First-principles data

Sc2TiVO6 in R3, neutral V vacancy, 40-atom cell, from the pure elements by HSE (remark: not the ground state; doubtful: it includes the strain energy of another functional's geometry) => formation energy 3.0 eV
monoclinic ordered Cd0.8Hg0.2S0.8Se0.2 in Cm, no. 8, V(S)^{×} (site 1 of 4), vs. pure elements, 30 atoms/cell by GGA-PBEsol => formation energy 2.7 eV
tetragonal VPt2Pd in P4/mmm, no. 123, neutral antisite vanadium on the Pd sublattice, vs. pure elements, 32 atoms/cell by r²SCAN => formation energy -0.7 eV
orthorhombic Fe2PdAl2B2 in Cmmm, no. 65, V(B)^{×}, vs. pure elements, 35 atoms/cell by MACE-MPA-0 (machine-learned potential) => formation energy 0.1 eV
ScRu6P4 in P-6m2, neutral Ru vacancy (4-fold site), 33-atom cell, from the pure elements by AM05 (remark: doubtful: it includes the strain energy of another functional's geometry) => formation energy 1.7 eV
cubic Ni7Sn in Fm-3m, no. 225, V(Ni)^{×} (next to 12 Ni), Sn-rich case, periodic cell with 32 atoms by DFT-LDA (remark: doubtful: it includes the strain energy of another functional's geometry) => formation energy 2.1 eV
cubic TaRuCoGa in F-43m, no. 216, Ta(Ga)^{×}, vs. pure elements, 32 atoms/cell by GGA-PBEsol => formation energy 1.1 eV
orthorhombic Hf2TaMoSi2 in Pmn21, no. 31, V(Si)^{×} (next to 5 Hf, 1 Mo and 3 Ta), vs. pure elements, 24 atoms/cell by r²SCAN => formation energy 4.3 eV